Within DD-PBE0 on HSE06 geometries, an O monovacancy complexed with W incorporated on the Hf sublattice in baddeleyite-type HfO2 (q = +1, S = 1/2, 4-fold coordinated O site with a mean Hf–O distance of 2.20 Å, approximate C1 symmetry) is found to have a total spin population on the Hf atoms of -0.03 electrons, a total spin population on the O atoms of 0.19 electrons and a total spin population on the W atoms of 0.84 electrons.